Simulation summary

orthorhombic MgZnO2 (Pmc21, orthorhombic), Ru_{Zn} defect, ordered alloy by HSE06 → distance from the Ru atom to its nearest neighbour, O (charge 0) 2.08 Å, displacement of the Ru atom from the lattice site (charge 0) 0.19 Å